Simulation summary

compound	theory	calculated band gap [eV]	expt.
half-Heusler ScPtSb	r2SCAN0	1.70	-
B1 barium sulphide	DFT-LDA	2.04	band gap 4.0 eV